Simulation summary

Ba2SrAg6 [P6/mmm] was studied in r2SCAN meta-GGA, where its ρλ along the worst axis equals 33.1 ×10⁻¹⁶ Ω m².
Zr3Ni2Ru [P4/mmm] was studied in r2SCAN meta-GGA, where its real relative permittivity (n² − k²) at 633 nm equals -1.5 and its imaginary part of the dielectric constant at a wavelength of 633 nm equals 15.
Within r2SCAN meta-GGA, Ta2NiP [Amm2] is found to have an average interband contribution to Im(ε) in the 800–2500 nm range of 30.
GaIn₁₂Mg₇ [R3̄] was studied in r2SCAN meta-GGA, where its formation energy from the elements equals -0.06 eV per atom.
Within r2SCAN meta-GGA, Sc2Zn16Ge [R3m] is found to have a D(E_F) of 0.27 per eV per atom.
Within r2SCAN meta-GGA, NbLuSr₂O₆ [P2₁/c] is found to have a formation energy from the elements of -3.40 eV per atom.
PaRb₂Cl₆ [P3̄m1] was studied in HSE06 hybrid DFT, where its computed minimum direct energy gap equals 3.38 eV.
Within r2SCAN meta-GGA, Ba₇HfB₆O₁₈ [R3̄] is found to have a bulk modulus B of 60 GPa.
Within r2SCAN meta-GGA, WMg₂CuO₆ [P2₁/c] is found to have a computed E_gap of 1.49 eV.
Within r2SCAN meta-GGA, AlNi₈Lu₃ [P6₃/mmc] is found to have a Lu 5d orbital occupancy per atom of 2.4, a lutetium 5d band centre (filled states only, Fermi level at zero) of -2.69 eV, a Lu 4f orbital occupancy per atom of 14, a lutetium 4f band centre (filled states only, Fermi level at zero) of -4.53 eV, a Ni 3d orbital occupancy per atom of 8.8 and a nickel 3d band centre (filled states only, Fermi level at zero) of -1.92 eV.
AuPdCs₂Br₆ [I4/mmm] was studied in r2SCAN+rVV10, where its computed E_g (with SOC) equals 0.00 eV.
GaAu₂Mg₅ [Pbam] was studied in r2SCAN meta-GGA, where its DOS at the Fermi level (SOC included) equals 0.24 per eV per atom.
C₁₈H₁₀F₄ [P1̄] was studied in r2SCAN+rVV10, where its C 2p orbital occupancy per atom equals 2.7, its centroid of the occupied C 2p PDOS (E_VBM = 0) equals -5.35 eV, its H 1s orbital occupancy per atom equals 0.7, its centroid of the occupied H 1s PDOS (E_VBM = 0) equals -6.42 eV, its F 2p orbital occupancy per atom equals 5.3 and its centroid of the occupied F 2p PDOS (E_VBM = 0) equals -6.50 eV.
Within r2SCAN+U, UKCsCl₆ [P3̄1c] is found to have a U spin moment magnitude (with SOC) of 1.77 μB and a total spin magnetic moment with spin-orbit coupling of 1.90 μB per formula unit.
Within r2SCAN meta-GGA, Co3Rh5 [Cmmm] is found to have a magnetic polarization J of 1.09 T and a degree of spin polarisation at the Fermi energy of -30 %.
V₆CP₂ [C2/m] was studied in r2SCAN meta-GGA, where its plasma frequency ω_p equals 3.35 eV, its root mean square (RMS) electron velocity on the Fermi surface equals 3.17 ×10⁵ m/s, its bulk resistivity × electron mean free path equals 14.7 ×10⁻¹⁶ Ω m², its smallest principal plasma frequency equals 3.21 eV, its largest principal plasma frequency equals 3.53 eV and its resistivity–mean free path product along the best axis equals 13.6 ×10⁻¹⁶ Ω m².
Within r2SCAN meta-GGA, In₂SrGe [P2₁/m] is found to have a Ge NQCC (absolute value) of 10.4 MHz and a position of the highest-frequency peak in the germanium NQR spectrum of 1.58 MHz.
Within r2SCAN+rVV10 shifted to the HSE06 gap, C₁₀H₁₀N₄O₄S₂ [P2₁/c] is found to have a static refractive index n(0) of 1.90, an electronic dielectric constant of 3.62, a n(589 nm) of 1.98, a zero-frequency electronic birefringence Δn(0) of 0.248, a Δn at 589 nm of 0.268 and an Abbe number of 14.
Au₄AgPt₄ [I4/mmm] was studied in r2SCAN meta-GGA, where its modulus of rigidity (G) equals 38.4 GPa, its tensile modulus equals 108 GPa, its Poisson's ratio equals 0.41, its theoretical density equals 18.9 g/cc, its bulk modulus B equals 191 GPa and its universal anisotropy index A^U equals 1.4.
Within r2SCAN+U, Cs₂Co(SO₄)₂·6H₂O [P2₁/c] is found to have a mean atoms-in-molecules (AIM) charge on Cs of 0.91 e, a mean atoms-in-molecules (AIM) charge on Co of 1.49 e, a mean atoms-in-molecules (AIM) charge on H of 0.64 e, a mean atoms-in-molecules (AIM) charge on S of 4.06 e and a mean atoms-in-molecules (AIM) charge on O of -1.37 e.
Mn₂Fr₃Cl₇ [I4/mmm] was studied in HSE06 hybrid DFT, where its computed E_gap equals 5.29 eV.
PtHf₃C [Cmcm] was studied in r2SCAN meta-GGA, where its principal EFG component V_zz at the C site equals -0.30 ×10²¹ V/m² and its EFG asymmetry (C) equals 0.90.
Fe₅VHf₄ [P4/mmm] was studied in r2SCAN meta-GGA, where its formation energy from the elements equals -0.09 eV per atom.
Sn₇TeBr₁₂ [R3̄] was studied in r2SCAN+rVV10, where its Sn 5s orbital occupancy per atom equals 1.9, its centroid of the occupied Sn 5s PDOS (E_VBM = 0) equals -5.44 eV, its Sn 5p orbital occupancy per atom equals 1.5, its Te 5s orbital occupancy per atom equals 1.7, its centroid of the occupied Te 5s PDOS (E_VBM = 0) equals -10.97 eV and its Te 5p orbital occupancy per atom equals 4.4.